Computed values

With HSE06@PBE, we obtain for ZnHgSSe (R3m) (+2% uniaxial strain along [11-20]) a theoretical bandgap energy of 1.16 eV.

Calculations on NiCuAl₂ (Imm2) with DFT (PBE) yield a N(E) within ~0.2 eV of EF of 0.393 states/eV per atom, a Fermi velocity averaged over the Fermi surface of 6.564 10⁵ m/s, a Drude plasma energy ħω_p averaged over directions of 6.406 eV and an orientation-averaged ρλ product of 9.406 10⁻¹⁶ Ω m².